gas-phase ligand exchange CrO2Cl2 + Al(N(CH3)2)3 → CrO2(N(CH3)2)Cl + Al(N(CH3)2)2Cl
functional: ωB97X-D3(BJ)
r_Cr–N (new bond in product 1): 1.75 angstrom
Mayer bond order of the new Cr-N bond in the first product: 1.11
Hirshfeld atomic charge of chromium in product 1: 0.68 e
d(Al–Cl) of the new bond in the second product: 2.10 angstrom
second-product Mayer bond order for the newly created Al–Cl bond: 1.13
Hirshfeld charge at the Al center of the second product: 0.57 e